Computed values

| compound | case | method | remark | result |
|---|---|---|---|---|
| fluorine diffusion along the [-111]-tilt Σ13 (431) symmetric grain boundary in bcc W | - | RPBE | the same calculation in r2SCAN missed its lab check | Q along [-111] (formation + migration) 0.59 eV; Q along [2-57] (formation + migration) 2.12 eV; change in diffusion activation energy from bulk to boundary (direction of lowest activation energy) -0.55 eV; activation energy in the easiest direction minus the bulk value, plus the segregation energy -3.16 eV |
| Al diffusion along the coincidence interface of Cu(111) with Si-terminated 3C-SiC(111) | matched at 13:9 surface cells, rotated by 13.9°, SiC strained by -1.4% and -1.4% | RPBE | the same calculation in r2SCAN missed its lab check; an idealized interface | Q along [-101] (formation + migration) 1.52 eV; Q along [1-21] (formation + migration) 1.52 eV; change in diffusion activation energy from bulk to boundary (direction of lowest activation energy) -0.11 eV; activation energy in the easiest direction minus the bulk value, plus the segregation energy -0.11 eV |